Task: estimate the rSCAN result for Cr3SnGe2 (P6/mmm, no. 191).
Answer: density of states within about 0.2 eV of the Fermi level 0.812 states/eV per atom

Task: estimate the HSE06 hybrid DFT result for Sr3BeN2O (P4/mmm, no. 123) (remark: without LO-TO splitting).
Answer: top optical phonon 1235 cm⁻¹

Task: estimate the r2SCAN meta-GGA result for ScRhPt2 (P4/mmm, no. 123).
Answer: lattice constant a 3.925 Å, lattice constant c 3.997 Å, density 14.51 g/cm³ and mean distance to the nearest neighbour 2.776 Å

Task: estimate the mBEEF result for BaPdSnSi2 (I4mm, no. 107).
Answer: energy of formation -0.48 eV per atom